Calculated properties

optB88-vdW run on trigonal Zr3Se4Te2 in P-3m1, trigonal finished: volume per atom = 27.6 A^3/atom
DFT-PBEsol run on SnGe in Pmna, +1% uniaxial strain along [010] finished: lowest ω_opt(Γ) (< 0 if imaginary) = 33.27 cm^-1
TM run on triclinic CdGaAlSTe3 in P1, triclinic finished: heat of formation = -0.46 eV atom⁻¹
DFT-r2SCAN run on trigonal InGa2Al3As6 in P3m1, trigonal, in the InGa2Al3P6 lattice finished: lowest ω_opt(Γ) (< 0 if imaginary) = 29.72 cm^-1